{"formula": "zirconium titanium oxide (ZrTi3O8)", "sg": "#8", "case": "+1% uniaxial strain along [100]", "xc": "PBEsol", "length of lattice vector a [angstrom]": 10.67, "cell parameter along the b axis [angstrom]": 3.828, "unit cell dimension c [angstrom]": 7.631, "calculated density [g/cc]": 4.145, "mean NN distance [angstrom]": 1.932, "d_min(O–first shell) [angstrom]": 1.891}
{"formula": "Zn3CdSTe3", "sg": "#6", "case": "+2% biaxial strain in the (001) plane", "xc": "PBE", "length of lattice vector a [angstrom]": 10.49, "cell parameter along the b axis [angstrom]": 4.402, "unit cell dimension c [angstrom]": 10.12, "calculated density [g/cc]": 5.149, "mean NN distance [angstrom]": 2.577, "d_min(Te–first shell) [angstrom]": 2.665}
{"formula": "molybdenum nickel phosphide (MoNiP2)", "sg": "#164", "xc": "PBEsol", "length of lattice vector a [angstrom]": 3.310, "unit cell dimension c [angstrom]": 5.533, "calculated density [g/cc]": 6.853, "mean NN distance [angstrom]": 2.311, "d_min(Ni–first shell) [angstrom]": 2.260, "longest Ni bond length in the first coordination shell [angstrom]": 2.260}
{"formula": "PbSi7C4Ge4", "sg": "P3m1", "xc": "rev-vdW-DF2", "length of lattice vector a [angstrom]": 3.074, "unit cell dimension c [angstrom]": 30.96, "calculated density [g/cc]": 4.867, "mean NN distance [angstrom]": 2.191}
{"formula": "SnSi5Ge5C", "sg": "#6", "case": "-2% uniaxial strain along [100]", "xc": "PBEsol", "length of lattice vector a [angstrom]": 6.525, "cell parameter along the b axis [angstrom]": 3.845, "unit cell dimension c [angstrom]": 9.557, "calculated density [g/cc]": 4.393, "mean NN distance [angstrom]": 2.251, "d_min(Sn–first shell) [angstrom]": 2.213}
{"formula": "lithium nickel fluoride (Li2Ni2F7)", "sg": "#46", "xc": "PBE+U", "length of lattice vector a [angstrom]": 10.45, "cell parameter along the b axis [angstrom]": 6.768, "unit cell dimension c [angstrom]": 7.421}
{"formula": "Ru-Co-Ni compound RuCoNi2", "sg": "#9", "case": "+2.4% uniaxial strain along [100]", "xc": "PBE", "length of lattice vector a [angstrom]": 5.241, "cell parameter along the b axis [angstrom]": 8.821, "unit cell dimension c [angstrom]": 4.828, "calculated density [g/cc]": 9.722, "mean NN distance [angstrom]": 2.502, "d_min(Co–first shell) [angstrom]": 2.489}
{"formula": "ReMoS2Te2", "sg": "#187", "case": "at 3 GPa", "xc": "PBE+D3(BJ)", "length of lattice vector a [angstrom]": 3.339, "unit cell dimension c [angstrom]": 12.28, "calculated density [g/cc]": 8.424, "mean NN distance [angstrom]": 2.541, "d_min(S–first shell) [angstrom]": 2.396, "longest S bond length in the first coordination shell [angstrom]": 2.396}